Computed values

crystal & space group & case & method & remark & result & experiment \\
\hline
ScSeS & P-1 & - & PBEsol & without LO-TO splitting & maximum zone-center phonon frequency (no LO-TO splitting) 306 cm⁻¹ & - \\
orthorhombic GeAs$_{2}$ & Pbam & sheet, 1 layer & r2SCAN+D3(BJ) & - & average electron effective mass 0.22 m_e & - \\
orthorhombic Sr$_{2}$PbF$_{6}$ & Immm & - & PET-MAD-S 1.6 (machine-learned potential) & - & heat of formation -3.7 eV atom⁻¹ & - \\
tetragonal W$_{5}$RuPt$_{4}$ (110) surface & P4/mmm & 7.7 Å film & HSE06 & - & electron work function 4.7 eV & - \\
Ta2InSe2S2 & Imm2 & (100) surface, 6.8 Å film & HSE06 & doubtful: it includes the strain energy of another functional's geometry & surface energy 0.9 J/m² & - \\
B20 RuSi & - & chromium atom occupying a ruthenium lattice site, 1 in 16 & r²SCAN & - & calculated E$_{gap}$ (HOMO-LUMO) 0.000 eV & - \\
tetragonal Mg$_{2}$Sc$_{2}$Co & I4/mmm & - & PBEsol+SOC & - & density of states within about 0.2 eV of the Fermi energy 0.580 states/eV per atom; largest single-site spin moment (m$_{max}$) 0.758 μB; largest magnitude of the atomic orbital moment μ$_{L}$ 0.034 μB & - \\
tetragonal Ti$_{3}$MoRuCo & P4mm & iron atom occupying a molybdenum lattice site, 1 in 4 & HSE06 & - & substitutional energy 0.1 eV & - \\
Pb5SSe3Te & I4mm & neutral Pb vacancy (next to 1 S and 5 Se), 30-atom cell, from the pure elements & HSE06 & doubtful: it includes the strain energy of another functional's geometry & formation energy 2.7 eV & - \\
CsCdBiBr6 & P312 & (11-20) surface, 10.9 Å film & HSE06 & - & calculated energy gap 4.0 eV & - \\
tetragonal TaCo$_{2}$Ni (100) surface & I-4m2 & 3.6 Å film & EAM (force field) & - & surface energy 2.3 J/m² & - \\
rhombohedral Fe$_{2}$Co$_{2}$Al (0001) surface & R-3m & 12.4 Å film & LDA & doubtful: it includes the strain energy of another functional's geometry & surface energy 3.0 J/m² & - \\
trigonal Ga$_{5}$AlN$_{5}$As & P3m1 & neutral aluminum interstitial, 48-atom cell, from the pure elements & LDA & doubtful: it includes the strain energy of another functional's geometry & formation energy 0.6 eV & - \\
cubic V (001) surface & Fd-3m & 6.3 Å film & r²SCAN & - & electron work function 3.4 eV & V (Im-3m): work function = 4.44 eV (contact potential) \\
tetragonal NbRuCu (110) surface & I4mm & 9.1 Å film & HSE06 & doubtful: it includes the strain energy of another functional's geometry & surface energy 2.3 J/m² & - \\
rock-salt MgSe & - & - & PBEsol & - & hole effective mass (harmonic mean over directions) 0.344 m_e; polycrystalline shear modulus in the Voigt-Reuss-Hill approximation 44.33 GPa; polycrystalline Young's modulus (Hill) 108.3 GPa; c$_{11}$ 126.7 GPa; c$_{12}$ 33.87 GPa; c$_{44}$ 42.99 GPa & - \\
cubic Cr$_{23}$C$_{6}$ & Fm-3m & nitrogen atom occupying a carbon lattice site, 1 in 6 & PBEsol & - & substitutional energy -0.5 eV & - \\
SrPtZn & P4/nmm & (100) surface, 4.3 Å film & r²SCAN & - & density of states within about 0.2 eV of the Fermi energy 0.327 states/eV per atom & - \\
cubic RhF$_{3}$ & Fd-3m & neutral vacant fluorine site, 32-atom cell & BEEF-vdW & doubtful & calculated E$_{gap}$ (HOMO-LUMO) 0.000 eV & - \\
CuPtF6 & R-3 & (10-10) surface, 7.2 Å film & PBEsol & - & surface energy 0.8 J/m² & - \\
cubic BaZrO$_{3}$ & Pm-3m & - & RS-DDH & - & calculated largest gap near E$_{F}$ 5.274 eV; calculated E$_{gap}$ (HOMO-LUMO) 5.274 eV & band gap = 5.3 eV (cubic perovskite) \\
Ba4Zn2N2SbAs & Pm & - & HSE06 & - & calculated energy gap 1.1 eV & - \\
Ti3SiCN & P-3m1 & Ge substituting for C, 1 in 8 & r²SCAN & - & substitutional energy 4.6 eV & - \\
tetragonal CoGaGe & P4/nmm & - & PBEsol & - & atomic volume 14 Å³/atom & - \\
orthorhombic HfW$_{2}$MoSi$_{8}$ & Fmmm & arsenic atom occupying a silicon lattice site (next to 1 Mo, 5 Si and 4 W), 1 in 16 & PBEsol & - & density of states within about 0.4 eV of the Fermi energy 0.279 states/eV per atom & - \\
monoclinic ordered GaTe$_{0.5}$Se$_{0.5}$ & C2/m & sheet, 1 layer & r2SCAN+D3(BJ) & - & hole effective mass (harmonic mean over directions) 2.711 m_e & - \\
orthorhombic Mg$_{2}$SiO$_{4}$ & Cmc2$_{1}$ & tellurium atom occupying a silicon lattice site, 1 in 10 & HISS & - & calculated largest gap near E$_{F}$ 5.521 eV; calculated E$_{gap}$ (HOMO-LUMO) 5.521 eV & undoped Mg2SiO4 (forsterite, Pnma): band gap = 7.8 eV \\
rhombohedral Sn$_{2}$HfSiO$_{6}$ & R3 & sheet, 3 layers & rVV10 & - & calculated minimum vertical band gap 2.937 eV & - \\
monoclinic PtSe$_{2}$Br$_{2}$ & C2/m & - & r2SCAN+rVV10 & doubtful & average electron effective mass 1.21 m_e & - \\
tetragonal TaNb$_{2}$Si$_{2}$ (100) surface & P4/mbm & 13.4 Å film & PBEsol & - & density of states within about 0.2 eV of the Fermi energy 0.580 states/eV per atom & - \\
monoclinic W$_{4}$Mo$_{2}$C$_{3}$ & Cm & neutral vacant carbon site (site 1 of 2), 27-atom cell, from the pure elements & PBEsol & - & formation energy 0.8 eV & - \\
hexagonal CrRhNi$_{6}$ & P-6m2 & palladium atom occupying a nickel lattice site (site 1 of 2), 1 in 18 & r²SCAN & - & density of states within about 0.4 eV of the Fermi energy 1.192 states/eV per atom; spin polarization near the Fermi level -17.79 %; net spin magnetic moment per cell 23.3 μB; largest single-site spin moment (m$_{max}$) 2.939 μB & - \\